monoclinic Pt₃TeS₂Se₃ (space group No. 8), freestanding sheet, 3L by BEEF-vdW (remark: doubtful) => EA 4.6 eV
tetragonal AlSb (aluminum antimonide) (space group No. 136), (100)-oriented surface, 11.2 Å slab by HISS+SOC => EA 4.6 eV [experiment: AlSb (zincblende, F-43m): electron affinity 3.64 eV (300 K)]
monoclinic Rb₄CsF₅ (space group No. 12), (100)-oriented surface, 11.6 Å slab by optPBE-vdW => EA 2.0 eV
trigonal SnO₂ (stannic oxide) (space group No. 164), freestanding sheet, 2L by optB88-vdW => EA 6.5 eV [experiment: SnO2 (P42/mnm): electron affinity 4.8 eV]
monoclinic CrSc₂F₈ (space group No. 12), (110)-oriented surface, 15.3 Å slab by HSE06 => EA 3.6 eV
PtSnO₄, neutral O vacancy (V_O) (next to 1 Pt and 2 Sn) in a sheet, 36-atom host supercell by MS-B86bl (remark: doubtful) => EA 4.9 eV
SnSe3 (space group P21/m), (100) surface, 16.8 Å film by LDA => EA 4.7 eV
monoclinic HfLi₂Na₂O₄ (space group No. 12), (001)-oriented surface, 12.2 Å slab by BEEF-vdW => EA 1.8 eV